DFT-HSE06 gives fluorine in an interstitial position (F_i) in α-quartz O2Si (lowest-energy structure on the migration pathway) (remark: a rival form or path lies close; not checked against measurements) a lowest principal elastic dipole moment at charge -1 and E_F = E_v (positive sign: defect expands the lattice) of 0.8 eV, a middle of the three eigenvalues of the elastic dipole P, charge state q = -1, Fermi level pinned at the VBM, P > 0 for expansion of 5.8 eV and a largest elastic dipole eigenvalue at charge -1, Fermi energy at the valence-band maximum (positive if the lattice expands) of 11.0 eV.
DFT-r2SCAN gives N on C's site next to Si on C's site in C (Fd-3m) (in its lowest form at each charge) a lowest principal elastic dipole moment at charge +1 and E_F = E_v (positive sign: defect expands the lattice) of 21.8 eV, a middle of the three eigenvalues of the elastic dipole P, charge state q = +1, Fermi level pinned at the VBM, P > 0 for expansion of 25.1 eV and a largest elastic dipole eigenvalue at charge +1, Fermi energy at the valence-band maximum (positive if the lattice expands) of 25.1 eV.
DD-r2SCAN predicts that a zirconium dopant on a hafnium site (Zr_Hf) in monoclinic HfO2 (minimum-energy configuration at every charge state) (remark: the supercell may bias an open shell's anisotropy; not checked against measurements) has a lowest principal elastic dipole moment at charge -1 and E_F = E_v (positive sign: defect expands the lattice) of 1.3 eV, a middle of the three eigenvalues of the elastic dipole P, charge state q = -1, Fermi level pinned at the VBM, P > 0 for expansion of 2.8 eV and a largest elastic dipole eigenvalue at charge -1, Fermi energy at the valence-band maximum (positive if the lattice expands) of 10.2 eV.
RPBE gives a carbon dopant on a silicon site (C_Si) in MnP-type NiSi (Pnma) (remark: not checked against measurements) a lowest principal elastic dipole moment (positive sign: defect expands the lattice) of -8.1 eV, a middle principal value of the elastic dipole tensor P_ij (positive = expands the crystal) of -7.4 eV and a largest principal value of the elastic dipole tensor (positive for lattice expansion) of -1.4 eV.